Simulation summary

## Cd2 Cu1 Sc1 Te4 in Fmm2
HSE06 hybrid DFT results
theoretical Eg: 2.1 eV

## Ce3Te4 in I-43d
PBEsol+SOC results
total magnetic moment per atom: 0.5 μB/atom

## AgYS2 in R3m
r2SCAN meta-GGA results
E_onset (α = 10 μm⁻¹): 2.913 eV
optical reflectance for 589 nm light: 22.61 %
refractive index at 589 nm: 2.813
extinction coefficient k at 589 nm: 0.000
refractive index at 193 nm: 2.451
extinction coefficient k at 193 nm: 1.895

## BAl4P4As in I-4
GFN1-xTB (tight binding) results
bulk modulus B: 80 GPa

## hexagonal close-packed Ru, -0.8% biaxial strain in the (0001) plane
HSE06 hybrid DFT results
theoretical Eg: 0.0 eV
expt.: unstrained Ru (hexagonal, P63/mmc): band gap 0 eV (a metal, no gap)

## Ir1 Mo3 Ta4 in Pmmm
r2SCAN meta-GGA results
formation energy per atom: -0.4 eV/atom

## Al3 As2 Cu1 Te2 in P4̄m2
mBJ results
CBM effective mass: 0.41 mₑ

## Ni7 Ta1 in C2/m, spins ferromagnetic
vdW-DF2 results
remark: doubtful: the result may owe much to the strain of another method's geometry
total magnetic moment per atom: 0.1 μB/atom

## C₁₈H₈N₄O₂ in P2₁/c
rVV10 results
remark: without LO-TO splitting
ω_max(Γ): 3132 cm-1

## CoPt2Ni9 in P4/mmm, -0.8% uniaxial strain along [100]
DFT (PBEsol) results
total magnetic moment per atom: 0.7 μB/atom

## Bi1 Co2 Mg1 O6 in R3
PET-OMAD-S (machine-learned potential) results
volume per atom: 10 Å3/atom

## Au1 Bi2 F1 S3 in P2₁/m
PET-MAD-S 1.6 (machine-learned potential) results
lowest zone-center optical phonon frequency (negative if imaginary): 22.25 cm-1

## Fe3 Mn1 Si4 in R3, +1.6% biaxial strain in the (0001) plane
PBEsol+DMFT results
largest lasting magnetic moment of any d shell in the paramagnetic regime: 0.596 Bohr magnetons
largest unscreened (instantaneous) d-shell local moment: 1.911 Bohr magnetons
ratio of the quasiparticle effective mass to the band mass: 1.544

## MnIr4Al5 in P4/mmm
r2SCAN meta-GGA results
near-Fermi-level density of states (DOS, window half-width ≈ 0.2 eV): 0.238 states/eV per atom
spin polarisation in the vicinity of the Fermi level: -19.55 %
maximum atom-resolved spin moment: 2.487 Bohr magnetons

## Sn1 Ta3 in Pm3̄n, +3% uniaxial strain along [111]
HSE06 hybrid DFT results
theoretical Eg: 0.0 eV
expt.: unstrained Sn1 Ta3 (A15, Pm-3n): band gap 0 eV (a metal, no gap)

## Pb1 S3 Se2 Zn4 in I4mm
r2SCAN meta-GGA results
volume per atom: 21 Å3/atom